Computed values

We ran TASK on As on Ga's site with added H near the interface of Al2O3 on cation-terminated In0.5Ga0.5As(001) (0.6 Å into the In0.5Ga0.5As from interface 1, the upper cation-terminated (001) face of In0.5Ga0.5As against Al2O3) (remark: one site in one model; the passivant doesn't stay bonded at the defect; includes a wider rearrangement of the stack; the same calculation in HSE06 missed its lab check) and found that its trap energy E$_{T}$ − E$_{V}$ for the +1/0 transition, with respect to the In$_{0.5}$Ga$_{0.5}$As valence band is 0.63 eV.
We ran HISS on an As vacancy near the interface of pseudomorphic In0.5Al0.5As on In0.5Ga0.5As(001) (3.7 Å into the In0.5Ga0.5As from interface 1, at a site bonded to 2 Ga + 2 In) (remark: one site in one model; one charge is only metastable; the defect moves or rebonds away from this site; not converged with the cell's size; the same calculation in HSE06 missed its lab check) and found that its trap energy E$_{T}$ − E$_{V}$ for the -1/-3 transition, with respect to the In$_{0.5}$Ga$_{0.5}$As valence band is 1.29 eV and its trap energy E$_{T}$ − E$_{V}$ for the -2/-3 transition, with respect to the In$_{0.5}$Ga$_{0.5}$As valence band is 1.16 eV.